First-principles data

r²SCAN + spin-orbit coupling run on triclinic ZnInGaTeSe3 in P1, triclinic finished: intrinsic S at 900 K = -553 uV/K
r2SCAN meta-GGA run on hexagonal Mn3Ir in P6_3/mmc, hexagonal finished: pressure coefficient dω/dp of the highest optical phonon = 2.6 cm-1/GPa, mode gamma of the highest-energy phonon = 1.28, smallest Gruneisen parameter of phonon modes at 50 cm-1 and above = 0.1, volumetric elastic modulus = 134 GPa
r²SCAN + spin-orbit coupling run on triclinic Na2Mg(SeO4)2·2H2O in P-1, triclinic, positive charge carriers (holes) (remark: The holes are so heavy that they may hop rather than move in bands, which the calculation assumes) finished: max. power factor/τ (T = 300 K) = 8.7 ×10¹⁰ W/(m K² s), max. power factor/τ (T = 600 K) = 11 ×10¹⁰ W/(m K² s), max. power factor/τ (T = 900 K) = 10 ×10¹⁰ W/(m K² s)
r2SCAN meta-GGA run on cubic TaNiGa in F-43m, cubic, temperature: 300 K finished: 50% quantile of the κL-weighted phonon frequency distribution = 58 1/cm, 90% quantile of the κL-weighted phonon frequency distribution = 121 1/cm